First-principles data

surface reaction CH₃CH(CH₃)OH_ads → CH₃CH(CH₃)O_ads + H_ads on single-crystal Mo(110) by optB88-vdW//rev-vdW-DF2 (remark: the same calculation in rev-vdW-DF2 missed its lab check) -> activation barrier from the adsorbed reactant 0.30 eV, energy of the transition state relative to the gas-phase reactant -0.78 eV
the reaction CH3C(C)CH3* → CH3C(C)CH2* + H* on Ru(10-15) by optB88-vdW//rev-vdW-DF2 (remark: the same calculation in rev-vdW-DF2 missed its lab check) -> activation barrier from the adsorbed reactant 0.07 eV